Calculated properties

r2SCAN run on Rh3Ir2Pt4 (space group C2/m) finished: DOS(EF) = 1.46 per eV per atom
r2SCAN run on Ag7Se3S (space group Cm, No. 8) finished: DOS(EF) = 0.38 per eV per atom
r2SCAN run on Ba2MgPt2 (space group Immm, No. 71) finished: DOS(EF) = 0.60 per eV per atom
r2SCAN run on Sc2Ru3Ga3 (space group Pmmm) finished: DOS(EF) = 0.47 per eV per atom
r²SCAN+rVV10 run on Y6PdSb2 (space group P-62m, No. 189) finished: DOS(EF) = 0.62 per eV per atom
r2SCAN run on ZrPd2Ag (space group Pmmn, No. 59) finished: DOS(EF) = 0.42 per eV per atom
r2SCAN run on MgIr4B3 (space group Pmmm, No. 47) finished: DOS(EF) = 0.26 per eV per atom
r2SCAN run on CoAsTe (space group P21/c, No. 14) finished: DOS(EF) = 0.12 per eV per atom
r2SCAN run on CeIrIn5 (space group P4/mmm) finished: DOS(EF) = 0.50 per eV per atom
r2SCAN run on WMoRuRh (space group Pmmm, No. 47) finished: DOS(EF) = 0.69 per eV per atom
r2SCAN run on HfTiNi4Al2 (space group P-6m2, No. 187) finished: DOS(EF) = 0.65 per eV per atom
r2SCAN run on PdAu5Zn2 (space group Pbam, No. 55) finished: DOS(EF) = 0.35 per eV per atom